DFT results

r2SCAN molecular dynamics gives the B recoil in boron nitride (BN) [F4̄3m] (T = 0 K, N = 184 atoms, CN = 4 (N), PKA direction [0.34 0.92 -1], 49° off the PKA→N bond vector, impact parameter b = 0.6 Å to B 2.5 Å ahead) (remark: not checked against measurements; from the kinematics of one head-on collision with a free atom) a minimum hydrogen ion kinetic energy to reach the recoil threshold for any stable defect of 227 eV, a minimum helium ion kinetic energy to reach the recoil threshold for any stable defect of 89.8 eV, a minimum boron ion kinetic energy to reach the recoil threshold for any stable defect of 70.8 eV, a minimum fluorine ion kinetic energy to reach the recoil threshold for any stable defect of 76.6 eV, a minimum argon ion kinetic energy to reach the recoil threshold for any stable defect of 106 eV and a minimum arsenic ion kinetic energy to reach the recoil threshold for any stable defect of 161 eV. r2SCAN molecular dynamics gives the Ga recoil in gallium nitride (GaN) [P6₃mc] (B4 (wurtzite) structure, knock-on atom with 4 bonds to N, 192-atom box at 0 K, impulse tilted about 3° from one bond and directed towards its other end, 3° from aiming at a first neighbour, at 108° to the c axis, N atom at forward distance 1.9 Å and lateral offset 0.1 Å) (remark: not checked against measurements; from the kinematics of one head-on collision with a free atom) a minimum hydrogen ion kinetic energy to reach the recoil threshold for any stable defect of 463 eV, a minimum helium ion kinetic energy to reach the recoil threshold for any stable defect of 127 eV, a minimum boron ion kinetic energy to reach the recoil threshold for any stable defect of 55.9 eV, a minimum fluorine ion kinetic energy to reach the recoil threshold for any stable defect of 38.6 eV, a minimum argon ion kinetic energy to reach the recoil threshold for any stable defect of 28.1 eV and a minimum arsenic ion kinetic energy to reach the recoil threshold for any stable defect of 26.0 eV. r2SCAN molecular dynamics gives the Ga recoil in gallium antimonide (GaSb) [F4̄3m] (4 Sb nearest neighbours, 144-atom supercell at 0 K, initial velocity ~3° from [100] and 53° from the vector to one of those neighbours, aimed to miss the Sb atom 4.7 Å ahead by 2.0 Å) (remark: not checked against measurements; from the kinematics of one head-on collision with a free atom) a minimum hydrogen ion kinetic energy to reach the recoil threshold for any stable defect of 222 eV, a minimum helium ion kinetic energy to reach the recoil threshold for any stable defect of 60.9 eV, a minimum boron ion kinetic energy to reach the recoil threshold for any stable defect of 26.9 eV, a minimum fluorine ion kinetic energy to reach the recoil threshold for any stable defect of 18.6 eV, a minimum argon ion kinetic energy to reach the recoil threshold for any stable defect of 13.5 eV and a minimum arsenic ion kinetic energy to reach the recoil threshold for any stable defect of 12.5 eV.